- RaGe2Te3Se2 (Fd-3m): G₀W₀@r2SCAN (with r2SCAN's spin-orbit coupling added) minimum vertical band gap from one-shot GW with spin-orbit coupling 1.63 eV, calculated G0W0+SOC direct–fundamental gap difference 0.03 eV
- Ca2 Cl2 O1 (P2₁/c, no. 14): G₀W₀@r2SCAN minimum vertical band gap from one-shot GW with spin-orbit coupling 6.81 eV, calculated G0W0+SOC direct–fundamental gap difference 0.06 eV
- As3 B4 P1 (P4̄3m, no. 215): G₀W₀@r2SCAN (with r2SCAN's spin-orbit coupling added) minimum vertical band gap from one-shot GW with spin-orbit coupling 2.15 eV, calculated G0W0+SOC direct–fundamental gap difference 0.15 eV
- O5 Rb1 Sb1 Si1 (Pna2₁, no. 33): G₀W₀@r2SCAN (with r2SCAN's spin-orbit coupling added) minimum vertical band gap from one-shot GW with spin-orbit coupling 6.18 eV, calculated G0W0+SOC direct–fundamental gap difference 0.02 eV
- ordered In₂Te₃.₅Se₁.₅ (Pm, no. 6): G₀W₀@r2SCAN (with r2SCAN's spin-orbit coupling added) minimum vertical band gap from one-shot GW with spin-orbit coupling 1.67 eV, calculated G0W0+SOC direct–fundamental gap difference 0.02 eV
- beryllium zinc carbide BeZnC (F4̄3m, no. 216): G₀W₀@r2SCAN (with r2SCAN's spin-orbit coupling added) minimum vertical band gap from one-shot GW with spin-orbit coupling 2.99 eV, calculated G0W0+SOC direct–fundamental gap difference 1.19 eV
- potassium indium phosphide KInP₂ (P2₁, no. 4): G₀W₀@r2SCAN (with r2SCAN's spin-orbit coupling added) minimum vertical band gap from one-shot GW with spin-orbit coupling 2.60 eV, calculated G0W0+SOC direct–fundamental gap difference 0.58 eV
- Cs1 In3 Sb2 Te2 (I4̄m2, no. 119): G₀W₀@r2SCAN (with r2SCAN's spin-orbit coupling added) minimum vertical band gap from one-shot GW with spin-orbit coupling 0.84 eV, calculated G0W0+SOC direct–fundamental gap difference 0.00 eV